- (01-12) surface of α-AlF3 at its pentacoordinate site, ligand transfer F* + Al(C2H5)3 → C2H5* + AlF(C2H5)2, which hands C2H5 to a top Al atom (originally bonded to 5 F), 1.92 nm² cell: HSE06-D3(BJ)//r2SCAN+rVV10 (remark: not checked against measurements) pre-reaction adsorption energy, negative for a bound state -2.14 eV, final-state energy before desorption, relative to the separated reactants -1.20 eV, ΔEr between separated reactants and separated products, surface in its lowest-lying structure found 0.41 eV
- wurtzite ZnO, aluminum-silver pair (Al_Zn–Ag_Zn), in its lowest form at each charge: HSE (remark: not checked against measurements) lowest diagonal component of the elastic dipole tensor in its principal axes, for charge state +1 and a Fermi level at the valence band edge (positive if it swells the crystal) 0.0 eV, intermediate principal double-force moment of the defect (elastic dipole, positive = expansive), charge +1, Fermi level at the top of the valence band 4.0 eV, maximum principal elastic dipole, charge +1, EF − E_VBM = 0 (positive for expansion) 7.2 eV